DFT results

EuGe2HfO7 in C2, #5 / r²SCAN / electrons per atom (filled shells, Ge 4s): 0.5 / band centre from the Fermi level (filled shells, Ge 4s): -11.52 eV / electrons per atom (filled shells, Ge 4p): 0.9 / band centre from the Fermi level (filled shells, Ge 4p): -8.41 eV / electrons per atom (filled shells, O 2p): 4.8 / band centre from the Fermi level (filled shells, O 2p): -6.60 eV
CaF7P in P-1, #2 / r²SCAN / bulk modulus: 45 GPa
C11H10ClNO2S in P-1, #2 / r2SCAN+rVV10 / hole mass (along a): 1.4 m_e / hole mass (at 9° from the normal to the ac plane): 21 m_e
Tb2O2S (terbium oxysulfide) in P-3m1, #164 / r²SCAN / bulk over shear modulus: 1.83 / longitudinal sound speed: 5.42 km/s / transverse sound speed: 3.05 km/s / mean sound speed: 3.39 km/s / Debye temperature: 396 K / minimum lattice thermal conductivity: 0.98 W/(m K)
AlRh4Ti2Y in R-3m, #166 / r²SCAN / resistivity times mean free path along worst axis: 14.6 ×10⁻¹⁶ Ω m²
AlB4Zr3 in Pmmm, #47 / r²SCAN / volume: 12.4 Å³ per atom
Cu2MgMnS4 in I-42m, #121 / r²SCAN / colour CIELAB (L*): 40 / colour CIELAB (a*): -3 / colour CIELAB (b*): -22 / colour CIELAB (C*): 22
In8Sr3 in Immm, #71 / r²SCAN / permittivity at 633 nm (ε1): -2.8 / permittivity at 633 nm (ε2): 22
GaIr3 in I4/mmm, #139 / r²SCAN / colour CIELAB (L*): 83 / colour CIELAB (a*): -1 / colour CIELAB (b*): 2 / colour CIELAB (C*): 2
CdAl4O7 in C2/c / r²SCAN / hole mass (along c): 0.74 m_e
Cu6In6Sc in Immm, #71 / r²SCAN / interband ε2 (0.5 eV): 75 / interband ε2 (0.75 eV): 52 / interband ε2 (1 eV): 39 / interband ε2 (1.25 eV): 30 / interband ε2 (1.5 eV): 26 / interband ε2 (2 eV): 27
SiO2 (silica) in Cmcm, #63 / r²SCAN / density: 1.83 g/cm³ [measured: SiO2 (hexagonal quartz-like): density 2.65 g/cm³]
HgPuRbS3 in Cmcm, #63 / r2SCAN+rVV10 / hole mass (along c): 1.5 m_e / hole mass (along a): 5.3 m_e
Hf2ScSn2 in P4/mbm, #127 / r²SCAN / magnetisation: 0.065 T / spin polarisation at Fermi level: -6 %
AlLa2Ni in R3m, #160 / r²SCAN / bulk modulus: 30 GPa
IInSeSn in P3m1, #156 / HSE06 / computed least direct gap: 0.93 eV / computed band gap with spin-orbit coupling: 0.00 eV
Ba4O9Pt3 in P1, #1 / r²SCAN / volume: 15.9 Å³ per atom
K2ZrI4Cl2 in C2/m / r2SCAN with spin–orbit coupling / valence spin splitting: 0.00 meV / valence spin splitting coefficient α: 0.00 eV Å / conduction spin splitting: 0.00 meV / conduction spin splitting coefficient α: 0.00 eV Å
Cd2OS in I-42d, #122 / r2SCAN with spin–orbit coupling / valence spin splitting: 0.00 meV / conduction spin splitting: 0.00 meV
As2Ni4Tb in P42/mnm, #136 / r²SCAN / plasma frequency: 2.83 eV / rms Fermi velocity: 2.49 ×10⁵ m/s / resistivity times mean free path: 17.3 ×10⁻¹⁶ Ω m² / lowest plasma frequency: 2.41 eV / highest plasma frequency: 3.52 eV / resistivity times mean free path along best axis: 12.1 ×10⁻¹⁶ Ω m²
BaN2V in Cmce, #64 / r²SCAN / electrons per atom (filled shells, Ba 5p): 5.9 / band centre from the valence band top (filled shells, Ba 5p): -13.81 eV / electrons per atom (filled shells, V 3d): 3.3 / band centre from the valence band top (filled shells, V 3d): -3.78 eV / electrons per atom (filled shells, N 2p): 4.2 / band centre from the valence band top (filled shells, N 2p): -4.13 eV
Gd2Ge2In in P4/mbm, #127 / r²SCAN / colour CIELAB (L*): 76 / colour CIELAB (a*): -1 / colour CIELAB (b*): 0.00 / colour CIELAB (C*): 1
PdPtRhZr in Pmmm, #47 / r²SCAN / reflectance (450 nm): 60 % / reflectance (550 nm): 58 % / reflectance (633 nm): 56 % / reflectance (650 nm): 56 %
CoPa2S6 in P21/c, #14 / r²SCAN / electrons per atom (filled shells, Co 3d): 7.7 / band centre from the valence band top (filled shells, Co 3d): -1.78 eV / electrons per atom (filled shells, Pa 6d): 2.7 / electrons per atom (filled shells, Pa 5f): 1.7 / band centre from the valence band top (filled shells, Pa 5f): -2.08 eV / electrons per atom (filled shells, S 3p): 4.3